Calculated properties

manganese germanide Mn$_3$Ge (Pm$\bar{3}$n); DFT-PBEsol; density of states N(E) averaged over approximately E$_F$ ± 0.4 eV 1.446 states/eV per atom; spin polarization ratio near the Fermi energy 33.26 %; Voigt–Reuss–Hill shear modulus 84.31 GPa; polycrystalline Young's modulus (Hill) 226.7 GPa; elastic stiffness constant C$_{11}$ 376.1 GPa; elastic stiffness constant C$_{12}$ 175.5 GPa
intermetallic Ca$_3$Mg$_4$Sc (P4/mmm), (110) surface, 13.4 Å slab; DFT-PBEsol; work function Φ 3.3 eV
aluminum vanadate (AlVO$_4$) (Cmcm); PET-OMat-S (machine-learned potential); frequency of the lowest Γ-point optical mode (negative values denote imaginary frequencies) 196.8 cm^-1
platinum bismuth antimonide PtBiSb (P2$_1$3), neutral antisite Bi on the Pt sublattice, 24 atoms/cell; r²SCAN+D3(BJ)-ATM+SOC; density of states N(E) averaged over approximately E$_F$ ± 0.4 eV 0.368 states/eV per atom
intermetallic Mn$_3$Fe$_4$ (I4/mmm); r²SCAN+rVV10; calculated E$_{gap}$ 0.0 eV
intermetallic YTaAl (P4/nmm), neutral antisite Ta on the Al sublattice, 24-atom supercell, referenced to the pure elements; rev-vdW-DF2; defect formation energy 1.9 eV
potassium germyl (KGeH$_3$) (Pmn2$_1$), neutral H vacancy (site 2 of 2), 40 atoms/cell; hybrid DFT (HSE06) (remark: doubtful); calculated largest E$_g$ near the Fermi energy 1.764 eV
CuTeSeCl (P21/c), sheet, 3 layers; DFT (LDA); calculated E$_{gap}$ 1.0 eV
rubidium palladium fluoride RbPd$_2$F$_5$ (Imma); DFT (r2SCAN); density of states N(E) averaged over approximately E$_F$ ± 0.4 eV 0.521 states/eV per atom
beryllium cadmium zinc selenide Be$_2$CdZn$_2$Se$_5$ (R3m), neutral Se vacancy (next to 1 Be and 3 Zn), 40 atoms/cell; DFT (r2SCAN); mean outward relaxation of the nearest neighbours around the defect -0.247 Å; maximum host-atom displacement Δr$_{max}$ 0.456 Å
Sc4Ir2Au (R-3m), Zn substituting for Au, 1 in 4; hybrid DFT (HSE06); density of states N(E) averaged over approximately E$_F$ ± 0.4 eV 0.470 states/eV per atom
barium magnesium iridium oxide Ba$_2$MgIrO$_6$ (Fm$\bar{3}$m), Li atom occupying a Mg lattice site, 1 out of 4; DFT-PBEsol (remark: not the ground state; doubtful); density of states N(E) averaged over approximately E$_F$ ± 0.4 eV 0.340 states/eV per atom; spin polarization ratio near the Fermi energy 24.67 %; largest on-site spin moment 0.913 μB
intermetallic Y$_3$Pd$_2$Zn (P$\bar{3}$m1), neutral Y vacancy (next to 7 Pd, 6 Y and 1 Zn), 36-atom supercell, referenced to the pure elements; DFT-PBEsol; defect formation energy 1.2 eV
rubidium zinc germanide Rb$_2$ZnGe (Cmcm); vdW-DF3-opt2; calculated largest E$_g$ near the Fermi energy 0.222 eV; calculated E$_{LUMO}$ − E$_{HOMO}$ 0.222 eV
dizirconium silicide (Zr$_2$Si) (I4/mcm), Ti atom occupying a Zr lattice site, 1 out of 16; DFT-PBEsol; ΔE$_{sub}$ 0.4 eV
strontium ruthenium antimonide SrRuSb$_2$ (P4/nmm); optB86b-vdW (remark: doubtful); density of states N(E) averaged over approximately E$_F$ ± 0.2 eV 0.402 states/eV per atom
Be2Zr (P6/mmm), (10-11) surface, 9.2 Å film; hybrid DFT (HSE06); calculated E$_{gap}$ 0.0 eV
intermetallic V$_8$Ru (I4/mmm); r²SCAN-L; density of states N(E) averaged over approximately E$_F$ ± 0.4 eV 1.247 states/eV per atom
Mn2ZnC (R-3m); DFT-PBEsol; frequency of the lowest Γ-point optical mode (negative values denote imaginary frequencies) 121.0 cm^-1
NaLaC2O6 (Pmc21); DD-r²SCANH; calculated largest E$_g$ near the Fermi energy 8.730 eV; calculated E$_{LUMO}$ − E$_{HOMO}$ 8.730 eV
S$_5$Se$_3$Ta$_4$ (Cm); rev-vdW-DF2 (remark: doubtful: it includes the strain energy of another functional's geometry); heat of formation -1.1 eV per atom
STeW (Pm); optB88-vdW; m$_e$* 0.56 m0
manganese rhodium telluride MnRhTe, (110)-oriented slab, around 11 Å in thickness, indices relative to the ordered structure's axes, outermost Mn exchanged for Cd; optB88-vdW; density of states N(E) averaged over approximately E$_F$ ± 0.2 eV 0.522 states/eV per atom; spin polarization ratio near the Fermi energy 57.94 %; largest on-site spin moment 3.642 μB
tantalum tungsten boride Ta$_2$WB$_2$ (P4/mbm), (100) surface, 15.2 Å slab; vdW-DF3-opt1 (remark: doubtful: it includes the strain energy of another functional's geometry); specific surface energy 4.0 J m⁻²
intermetallic Fe$_2$CoNi$_3$ (P$\bar{3}$m1); DFT-PBEsol; heat of formation 0.0 eV per atom
intermetallic Ag$_4$Cu (C2/c), (001) surface, 4.6 Å slab; DFT (r2SCAN); work function Φ 4.6 eV
rubidium chloride RbCl$_2$ (I4/mmm); r²SCAN+rVV10; volume 33 A^3/atom
Al2GeO5 (Pnnm); hybrid DFT (HSE06); calculated E$_{gap}$ 5.7 eV
TiW8 (I4/mmm); r²SCAN+rVV10 (remark: doubtful: it includes the strain energy of another functional's geometry); heat of formation -0.1 eV per atom
SSb$_6$Te$_8$ (Cm), ultrathin sheet, 1 layer thick; MS0 (remark: doubtful); electron affinity χ 4.4 eV
rubidium potassium magnesium hydride RbKMg$_2$H$_6$ (P4/mmm); DFT-PBEsol; calculated largest E$_g$ near the Fermi energy 2.230 eV; calculated E$_{LUMO}$ − E$_{HOMO}$ 2.230 eV
Ni8P (I4/mmm); r²SCAN+rVV10; density of states N(E) averaged over approximately E$_F$ ± 0.4 eV 0.978 states/eV per atom; spin polarization ratio near the Fermi energy -53.31 %; largest on-site spin moment 0.598 μB